Simulation summary

In experiments on Au (fcc, Fm-3m), the work function is 5.47 eV (single crystal, (001) face). PBEsol predicts that the tetragonal Au (001) surface (No. 139) (7.2 Å film) has a work function of 5.00 eV.

rVV10 predicts that P on the Te site (site 5 of 7) in trigonal ordered W0.25Mo0.75Se0.25Te1.75 (No. 156) (1 in 28) (remark: doubtful) has a net spin moment of the cell of 0.104 μB and a largest spin moment on one atom of 0.013 μB.

MACE-MPA-0 (machine-learned potential) gives tetragonal Ga1 In2 Sb3 (No. 119) a volume of 33.9 Å³ per atom.

PBEsol predicts that monoclinic ordered Cd0.25Hg0.25Zn0.5Se0.5S0.5 (No. 6) has a formation energy of -0.54 eV per atom.